Compound; Space group; Case; Theory; Result
Rb₃CrTe₄ (rubidium chromium telluride); I4̄3m; -1.5% biaxial strain parallel to (001), zero out-of-plane strain; PBEsol; "DOS within ~0.2 eV of E_F 0.511 states/eV per atom; spin polarization P close to the Fermi level 99.80 %; highest spin magnetic moment among all atomic sites 1.410 Bohr magnetons; strain energy 1.824 meV atom⁻¹; mean in-plane stress σ_∥ (positive = tensile) -0.505 GPa"
Mg₂MnN₃ (magnesium manganese nitride); P1̄; -; PBEsol; V/N 12 Å3/atom